TaFePtPd in I4̄m2, No. 119, (001) plane strained biaxially by +2% | MS1 | average DOS within approximately ±0.2 eV of the Fermi level 0.501 states/eV per atom | mean Fermi velocity ⟨vF⟩ 3.859 10⁵ m/s | spin polarization near EF -32.07 % | largest on-site spin moment 2.245 μ_B | strain energy Es 11.12 meV/atom | ⟨σ∥⟩ (tension positive) 5.884 GPa
TaWMoN3 in R3 | DFT-PBEsol | bulk modulus B0 380 GPa